Calculated properties

Compound & Space group & Functional & Lattice constant a [Å] & Density [g/cm³] & Mean distance to the nearest neighbour [Å] \\
\hline
CaTiF$_6$ (calcium hexafluorotitanate) & Fm$\bar{3}$m, no. 225 & r2SCAN & 8.258 & 2.382 & 1.922 \\